First-principles data

Task: estimate the Boltzmann equation in PET-MAD, on a structure that the potential relaxed and DFT didn't result for CuBSe2 in I-42d, No. 122 (temperature: 300).
Answer: directionally averaged lattice contribution to the thermal conductivity at room temperature (MLFF + BTE) 6.48 W/(m K), lattice thermal conductivity along the most conductive direction at room temperature from the Boltzmann transport equation with a machine-learned potential 6.93 W/(m K), smallest principal value of the MLIP-based BTE lattice thermal conductivity tensor at room temperature 6.25 W/(m K), κL anisotropy (max/min) at room temperature from the phonon BTE with an ML potential 1.11, κL,avg (300 K, isotopically pure, BTE, MLIP) 6.68 W/(m K) and average fractional linewidth Γ/ω at room temperature from the phonon BTE with an ML potential 1.44 %

Task: estimate the r²SCAN result for Hf3B2C2 in R-3m.
Answer: electrical resistivity at 300 K 13.7 uOhm cm

Q: What does r²SCAN+rVV10 give for the (101) surface plane of Al2Zn4Te5 in I41/amd, No. 141?
A: The E_vac − EF is 3.70 eV.

Q: What does r²SCAN give for Li2GeSe3 in Pmmn, No. 59?
A: The crystal density is 3.52 g/cm³, the signed distance to the hull of all other phases (positive above) is 74 meV per atom and the E_coh is 3.27 eV/atom.

Q: What does r²SCAN+rVV10 give for AlIn7Li4Ge4Sb4 in R3m, No. 160?
A: The formation energy from the elements is -0.25 eV/atom.

Q: What does phonons at Γ and the response to a field (r²SCAN) give for WOBr4 in I4, No. 79 (temperature: 600, bands: hse06, carriers: holes, doping: 19)?
A: The ε_static as supplied to AMSET is 7.3 and the effective polar-mode energy Epo is 33 meV.

Q: What does Boltzmann equation in r²SCAN+rVV10 give for HgMgBaSb2 in Pnma, No. 62 (temperature: 300)?
A: The isotropic average of the lattice thermal conductivity tensor at room temperature (Boltzmann transport, r2SCAN meta-GGA) is 0.45 W/(m K), the lattice thermal conductivity along the least conductive direction at room temperature (BTE, r2SCAN) is 0.29 W/(m K), the ratio of κL in the most conductive direction to that in the least conductive at room temperature (Boltzmann transport, r²SCAN) is 2.35, the mean phonon Γ/ω at room temperature (r2SCAN BTE) is 5.68 % and the fractional contribution of intermode tunnelling to κph at room temperature from the phonon Boltzmann equation in r2SCAN is 25.69 %.

Task: estimate the r²SCAN+rVV10 result for MgCs2GeTe4 in I-42m, No. 121.
Answer: κL along a at room temperature (BTE, r2SCAN) 0.76 W/(m K), b-axis κl at room temperature obtained by solving the BTE with the r²SCAN functional 0.76 W/(m K), c-axis phonon thermal conductivity κph at room temperature (Boltzmann transport equation, r²SCAN meta-GGA) 1.69 W/(m K), Λ50 at room temperature (phonon BTE, r2SCAN) 13.6 nm, κL (avg., isotopically pure, 300 K, r2SCAN-BTE) 1.09 W/(m K) and four-phonon scattering fraction for heat-carrying modes at room temperature from the Boltzmann transport equation with r2SCAN 9.1 %

Task: estimate the r²SCAN result for HfTi2GeN in Cmcm.
Answer: crystal density 8.38 g/cm³, signed distance to the hull of all other phases (positive above) 33 meV per atom, E_coh 6.11 eV/atom and D(EF) 0.40 per eV per atom

Task: estimate the HSE06+D3 result for Ga2MgS4 in R-3m, No. 166.
Answer: calculated smallest valence-to-conduction band separation at the same k-point 2.41 eV, crystal density 3.47 g/cm³ and signed distance to the hull of all other phases (positive above) 8 meV per atom

Q: What does r²SCAN give for CuSrTeF in P4/nmm, No. 129?
A: The net magnetic moment μ is 0.00 Bohr magnetons per atom.

Q: What does DD-r²SCANH with spin-orbit coupling give for Sn2ZrO6 in P-31m, No. 162?
A: The calculated electronic band gap is 6.02 eV.

Task: estimate the HSE06, on the structure from r²SCAN+rVV10, of the electrons alone, at long wavelengths result for CrCuSe2 in R3m, No. 160.
Answer: refractive index from the HSE06 hybrid functional 3.282 and birefringence at the HSE06 level 0.156

Task: estimate the r²SCAN+rVV10 result for Zr2PtSe6 in P-31m, No. 162.
Answer: formation energy from the elements -1.10 eV/atom

Q: What does r²SCAN+U+rVV10 give for Rb2CuScCl6 in Fm-3m?
A: The mean atomic volume is 24.8 A^3/atom.

Q: What does HSE give for YBaKS3 in C2/m, No. 12?
A: The calculated electronic band gap is 3.24 eV.

Task: estimate the r²SCAN result for UNbO5 in Pbcm.
Answer: crystal density 6.90 g/cm³, signed distance to the hull of all other phases (positive above) -12 meV per atom and E_coh 6.95 eV/atom

Task: estimate the r²SCAN+rVV10 result for tetragonal AgI.
Answer: crystal density 6.27 g/cm³, signed distance to the hull of all other phases (positive above) -94 meV per atom and E_coh 2.58 eV/atom
In the lab, AgI (iodyrite, hexagonal, P63mc) shows a density of 5.69 g/cm³ (specific gravity). In the lab, AgI (phase not stated) shows a cohesive energy of 453.23 kJ/mol, or 2.3487 eV per atom (enthalpy of atomisation at 298 K).

Q: What does r²SCAN with the gap of HSE06, with independent particles give for Ti2SrBaO6 in P4/mmm, No. 123?
A: The maximum principal long-wavelength index of refraction is 2.27 and the effective single-oscillator energy is 7.0 eV.

Task: estimate the r²SCAN result for GaSc3O6 in R-3, No. 148.
Answer: formation energy from the elements -3.40 eV/atom

Q: What does r²SCAN, Reuss's bound at 300 K give for Nd4Na5Ge4O16F in I-4, No. 82?
A: The Reuss bulk modulus KR at room temperature (r2SCAN) is 87.5 GPa.

Q: What does r²SCAN give for the (11-20) surface of TiO2 in P-31m?
A: The surface energy γ is 0.92 J/m^2.
Experiment gives TiO2 (rutile, P42/mnm) a mean surface energy of 2.2 J/m² (calorimetry).

Task: estimate the r²SCAN+rVV10 result for AlKO2 in Pbca, No. 61.
Answer: formation energy from the elements -2.85 eV/atom
Measurements on it find a formation enthalpy of -1141 kJ/mol (298 K).

Task: estimate the r²SCAN, from the optical spectrum result for YW2O6 in Pmc21.
Answer: conduction-electron plasma energy 2.67 eV

Q: What does r²SCAN+rVV10 give for NaGa3Se5 in P21/c?
A: The formation energy from the elements is -0.80 eV/atom.

Q: What does r²SCAN give for ScLaSb2 in R-3m, No. 166?
A: The crystal density is 5.89 g/cm³, the signed distance to the hull of all other phases (positive above) is 31 meV per atom, the E_coh is 4.56 eV/atom and the D(EF) is 0.13 per eV per atom.

Q: What does r²SCAN+rVV10 give for BiSb in I4mm, No. 107?
A: The mean atomic volume is 32.6 A^3/atom.

Q: What does r²SCAN give for Ir2As in Fm-3m?
A: The formation energy from the elements is -0.05 eV/atom.

Q: What does r²SCAN give for NaSbSe2 in C2/c, No. 15 (remark: without LO-TO splitting)?
A: The highest optical phonon frequency at Γ is 204 cm^-1.

Q: What does HSE06+D3 give for Sc2SeS2 in R-3m, No. 166?
A: The formation energy from the elements is -2.06 eV/atom.

Q: What does r²SCAN give for Ca4N2F in P4/mmm, No. 123?
A: The formation energy from the elements is -1.49 eV/atom.

Q: What does r²SCAN give for CdSi7P2 in I-4m2?
A: The net magnetic moment μ is 0.00 Bohr magnetons per atom.